Computed values

Q: What does DFT-r2SCAN give for HfCoPt2(100) surface in I4/mmm (7.8 Å film) (remark: doubtful: it includes the strain energy of another functional's geometry)?
A: The E_surf is 2.52 J/m^2.

Q: What does DFT-r2SCAN give for Ba4Li3AgHf2S10 in P1 (remark: doubtful: it includes the strain energy of another functional's geometry)?
A: The E_form is -1.91 eV atom⁻¹.

Task: estimate the DFT-r2SCAN result for the (110) surface of Sc4PtIn3 in P4/mmm (4.6 Å film).
Answer: avg. NN distance r_NN 2.917 Å, distance between the top and bottom atomic planes of the slab 2.401 Å and shortest interatomic distance 2.638 Å

Q: What does DFT-r2SCAN give for P_Te (site 3 of 3) in MgTe in R3m (1 in 12)?
A: The unit-cell parameter a is 4.520 Å, the lattice constant c is 33.56 Å, the mean distance between the dopant and its 4 nearest neighbours is 2.539 Å and the relative change in volume per atom is -2.412 %.

Task: estimate the r2SCANh result for Te substituting for S (site 2 of 3) in BeZn5S3Se3 in Cm (1 in 9).
Answer: calculated largest spacing between adjacent energy levels near the Fermi level 2.958 eV and calculated E_LUMO − E_HOMO 2.958 eV

Task: estimate the DFT-HSE06 result for neutral Vac_Ge (site 1 of 2) in Ba2CuGe3 in Fmmm (24-atom cell).
Answer: density of electronic states g(E) within roughly 0.4 eV on either side of the Fermi level 0.294 states/eV per atom

Q: What does WC give for CaMgS2(001) surface in Cmcm (16.4 Å film) (remark: doubtful: it includes the strain energy of another functional's geometry)?
A: The E_surf is 0.36 J/m^2.

Task: estimate the PBEsol+SOC result for Cr_Sn in stannite Ag2ZnSnS4 (1 in 4).
Answer: total magnetic moment per cell 1.968 μB, highest spin magnetic moment among all atomic sites 2.026 μB and maximum absolute site-resolved orbital moment m_orb 0.054 μB

Task: estimate the DFT-r2SCAN result for neutral Ca_Sb in Ca3Bi2Sb in P-31m (36-atom cell, from the pure elements) (remark: doubtful).
Answer: ΔE_f 0.67 eV

Task: estimate the DFT-HSE06 result for ScCuSe2 in P-3m1.
Answer: calculated E_gap 1.05 eV

Q: What does DFT-HSE06 give for Ag2CuAl4(010) surface in Imm2 (9.6 Å film)?
A: The WF is 4.33 eV.

Task: estimate the DFT-HSE06 result for neutral P_In in ordered In0.8Ga0.2P in I-4 (30-atom cell, from the pure elements) (remark: doubtful: it includes the strain energy of another functional's geometry).
Answer: ΔE_f 2.95 eV

Q: What does TM give for LaYCu2 in Fm-3m?
A: The density of electronic states g(E) within roughly 0.4 eV on either side of the Fermi level is 0.926 states/eV per atom.

Task: estimate the TM result for ZrTiAg in P4/nmm.
Answer: density of electronic states g(E) within roughly 0.2 eV on either side of the Fermi level 0.826 states/eV per atom

Q: What does vdW-DF2 give for AgCrTeF2 in P2/m?
A: The density of electronic states g(E) within roughly 0.4 eV on either side of the Fermi level is 0.237 states/eV per atom, the electron spin polarization in an energy window around E_F is 47.70 % and the highest spin magnetic moment among all atomic sites is 3.164 μB.

Q: What does PET-MAD-S 1.6 (machine-learned potential) give for Rh6TiAl in Pmm2?
A: The average volume per atom is 13.9 Å³/atom.

Q: What does DFT-HSE06 give for the (11-20) surface of NaScS2 in R-3m (3.7 Å film)?
A: The avg. NN distance r_NN is 2.508 Å, the distance between the top and bottom atomic planes of the slab is 2.149 Å and the shortest interatomic distance is 2.417 Å.

Q: What does SCAN+rVV10 give for ZnAs2(001) surface in P43212 (9.7 Å film) (remark: doubtful: it includes the strain energy of another functional's geometry)?
A: The E_surf is 0.53 J/m^2.

Task: estimate the DFT-r2SCAN result for Ba5Mg(100) surface in C2/m (20.5 Å film).
Answer: WF 2.37 eV

Task: estimate the DFT-HSE06 result for HfSi2O6 in C2/c.
Answer: calculated largest spacing between adjacent energy levels near the Fermi level 7.450 eV and calculated E_LUMO − E_HOMO 7.450 eV

Task: estimate the DFT-HSE06 result for ordered Ga0.2Al0.8As(100) surface in I-4m2 (6.0 Å film).
Answer: electron affinity 4.84 eV

Q: What does r2SCAN+rVV10 give for WIrCo2(001) surface in Cmcm (8.3 Å film)?
A: The calculated E_gap is 0.00 eV.

Task: estimate the HISS result for As_Sn in MgMnSn in P4/nmm (1 in 8).
Answer: density of electronic states g(E) within roughly 0.4 eV on either side of the Fermi level 0.250 states/eV per atom, electron spin polarization in an energy window around E_F -14.35 %, total magnetic moment per cell 34.22 μB and highest spin magnetic moment among all atomic sites 4.485 μB

Task: estimate the DFT-r2SCAN result for Co3PtCu3(11-20) surface in R3m (6.4 Å film).
Answer: E_surf 1.92 J/m^2

Q: What does DFT-PBEsol give for Mn substituting for Fe in KLaFe2O6 in P4/mmm (1 in 8)?
A: The substitutional energy is -1.11 eV.

Task: estimate the DFT-r2SCAN result for Nb2Ru(11-20) surface in P-3m1 (9.0 Å film).
Answer: avg. NN distance r_NN 2.670 Å, distance between the top and bottom atomic planes of the slab 6.847 Å and shortest interatomic distance 2.586 Å

Task: estimate the DFT-HSE06 result for Cd_Al (site 2 of 2) in Sc2GaAl2N5 in R3m (1 in 8) (remark: doubtful: it includes the strain energy of another functional's geometry).
Answer: substitutional energy 6.62 eV

Q: What does DFT-r2SCAN give for ScCr2W3 in Cm?
A: The E_form is 0.26 eV atom⁻¹.

Q: What does mBEEF give for N_S (site 1 of 6) in Hg2Zn5S6Se in Cm (16.7% N) (remark: doubtful: the moment doesn't fit the electron count, so bands are partly filled on this k-mesh)?
A: The total magnetic moment per cell is 0.641 μB and the highest spin magnetic moment among all atomic sites is 0.201 μB.

Q: What does DFT-PBEsol give for Ga substituting for Al in Ti2WAl in P4/mmm (1 in 8)?
A: The substitutional energy is -0.25 eV.

Q: What does DFT-r2SCAN give for Eu2CN2Cl2(010) surface in C2/m (10.3 Å film)?
A: The E_surf is 0.50 J/m^2.

Task: estimate the DFT-HSE06 result for Y2SnC in R-3m.
Answer: density of electronic states g(E) within roughly 0.4 eV on either side of the Fermi level 0.227 states/eV per atom